Simulation summary

With r2SCAN+rVV10, we obtain for η-Mn3N2 a mean atomic volume of 10.5 Å³ per atom.

Calculations on Sb2SiS5 (No. 18) with r2SCAN+rVV10 yield a mean atomic volume of 26.4 Å³ per atom.

With r2SCAN+U, we obtain for MgPdV2O6 (No. 1) a mean atomic volume of 10.9 Å³ per atom.

With r2SCAN+U, we obtain for Li2CuFeRh4O9 (No. 160) a mean atomic volume of 10.4 Å³ per atom.